[HSE] PdSnSe3, P substituting for Se (next to 3 Pd) in a sheet, 1 in 12 (remark: doubtful: the average over energy may be far from the value at the Fermi level itself, and can even change the other way): density of electronic states g(E) within roughly 0.4 eV on either side of the Fermi level = 0.239 states/eV per atom
[PBEsol+DMFT] VW₃S₅Se₃ (P3m1, no. 156), neutral Hᵢ, supercell of 36 atoms: maximum long-time d-shell magnetic moment in the paramagnetic phase = 0.322 μ_B, highest instantaneous on-site magnetic moment of the d electrons = 1.793 μ_B